When ADP (monoammonium phosphate) [I-42d, #122] is calculated with r2SCAN shifted to the HSE06 gap, the refractive index at long wavelengths is 1.52, the electronic permittivity is 2.30, the refractive index at 589 nm is 1.53, the birefringence at long wavelengths is 0.061, the birefringence at 589 nm is 0.062 and the Abbe number is 86. In the lab, it shows a refractive index of 1.52 (tetragonal, 298 K) and a size of the birefringence of 0.0454 (single crystal, at 589 nm, negative uniaxial). When TaVSe3 (tantalum vanadium selenide) [C2/m, #12] is calculated with r2SCAN+rVV10 shifted to the HSE06 gap, the refractive index at long wavelengths is 4.16, the electronic permittivity is 17.3, the refractive index at 589 nm is 3.37, the birefringence at long wavelengths is 1.418, the birefringence at 589 nm is 0.167 and the onset of direct absorption at 1 per μm is 0.67 eV. We ran r2SCAN+rVV10 shifted to the HSE06 gap on SrCaS2 [R-3m] and found that its refractive index at long wavelengths is 2.10, its electronic permittivity is 4.43, its refractive index at 589 nm is 2.18, its birefringence at long wavelengths is 0.002, its birefringence at 589 nm is 0.003 and its Abbe number is 19. When UTeO5 (uranyl tellurite) [Pbcm, #57] is calculated with r2SCAN+rVV10 shifted to the HSE06 gap, the refractive index at long wavelengths is 2.11, the electronic permittivity is 4.46, the refractive index at 589 nm is 2.17, the birefringence at long wavelengths is 0.110, the birefringence at 589 nm is 0.128 and the Abbe number is 28. As measured, UTeO5 (schmitterite, Pca21) has a refractive index of 2.05 (at 589 nm, middle principal value). We ran r2SCAN+rVV10 shifted to the HSE06 gap on C14H12CdN8S2 [C2/c, #15] and found that its refractive index at long wavelengths is 1.80, its electronic permittivity is 3.23, its refractive index at 589 nm is 1.84, its birefringence at long wavelengths is 0.207, its birefringence at 589 nm is 0.224 and its Abbe number is 28. When Ba4GeAs4 [P-43n, #218] is calculated with r2SCAN+rVV10 shifted to the HSE06 gap, the refractive index at long wavelengths is 2.96, the electronic permittivity is 8.74, the refractive index at 589 nm is 3.63, the onset of direct absorption at 1 per μm is 1.51 eV, the calculated onset above band gap is 0.04 eV and the onset of direct absorption at 10 per μm is 1.84 eV. When NaGaHfCl6 [P-31c] is calculated with r2SCAN+rVV10 shifted to the HSE06 gap, the refractive index at long wavelengths is 1.88, the electronic permittivity is 3.53, the refractive index at 589 nm is 1.94, the birefringence at long wavelengths is 0.000, the birefringence at 589 nm is 0.004 and the Abbe number is 19. We ran r2SCAN shifted to the HSE06 gap on KPb2P5O15 [Pc] and found that its refractive index at long wavelengths is 1.71, its electronic permittivity is 2.92, its refractive index at 589 nm is 1.73, its birefringence at long wavelengths is 0.012, its birefringence at 589 nm is 0.013 and its Abbe number is 49. We ran r2SCAN shifted to the HSE06 gap on SrCuHg2F8 (strontium copper mercury fluoride) [P-1, #2] and found that its refractive index at long wavelengths is 1.62, its electronic permittivity is 2.61, its refractive index at 589 nm is 1.63, its birefringence at long wavelengths is 0.038, its birefringence at 589 nm is 0.043 and its Abbe number is 47. We ran r2SCAN shifted to the HSE06 gap on RaSrCaSeO6 [F-43m, #216] and found that its refractive index at long wavelengths is 1.90, its electronic permittivity is 3.61, its refractive index at 589 nm is 1.93, its Abbe number is 48, its onset of direct absorption at 1 per μm is 4.86 eV and its calculated onset above band gap is 0.62 eV. We ran r2SCAN shifted to the HSE06 gap on Sr2ScVO6 (strontium scandium vanadium oxide) [Fm-3m, #225] and found that its refractive index at long wavelengths is 2.30, its electronic permittivity is 5.27, its refractive index at 589 nm is 2.45, its onset of direct absorption at 1 per μm is 3.07 eV, its calculated onset above band gap is 0.40 eV and its onset of direct absorption at 10 per μm is 3.29 eV. We ran r2SCAN shifted to the HSE06 gap on K3LiRhO4 (potassium lithium rhodium oxide) [C2/c, #15] and found that its refractive index at long wavelengths is 1.96, its electronic permittivity is 3.83, its refractive index at 589 nm is 2.09, its birefringence at long wavelengths is 0.249, its birefringence at 589 nm is 0.339 and its Abbe number is 7.6. We ran r2SCAN shifted to the HSE06 gap on AgZnRhF6 (silver zinc rhodium fluoride) [P-31c, #163] and found that its refractive index at long wavelengths is 1.68, its electronic permittivity is 2.81, its refractive index at 589 nm is 1.71, its birefringence at long wavelengths is 0.024, its birefringence at 589 nm is 0.021 and its Abbe number is 23. We ran r2SCAN+rVV10 shifted to the HSE06 gap on K2NpSnS4 (potassium neptunium tin sulfide) [P2/m, #10] and found that its refractive index at long wavelengths is 2.56, its electronic permittivity is 6.57, its refractive index at 589 nm is 2.61, its birefringence at long wavelengths is 0.502, its birefringence at 589 nm is 0.409 and its onset of direct absorption at 1 per μm is 1.35 eV. We ran r2SCAN+rVV10 shifted to the HSE06 gap on Si2C3H6Cl4 [P-1, #2] and found that its refractive index at long wavelengths is 1.67, its electronic permittivity is 2.79, its refractive index at 589 nm is 1.69, its birefringence at long wavelengths is 0.048, its birefringence at 589 nm is 0.050 and its Abbe number is 51. When K2AlHF4 [P4/mmm] is calculated with r2SCAN shifted to the HSE06 gap, the refractive index at long wavelengths is 1.40, the electronic permittivity is 1.95, the refractive index at 589 nm is 1.41, the birefringence at long wavelengths is 0.035, the birefringence at 589 nm is 0.037 and the Abbe number is 84.